Calculated properties

formula; symmetry; theory; remark; enthalpy of mixing ΔH_mix from the R-3m end members Rb4BeP2 and K4BeP2 [meV/atom]
K3RbBeP2; R3m; hybrid DFT (HSE06); doubtful: it includes the strain energy of another functional's geometry; 5.478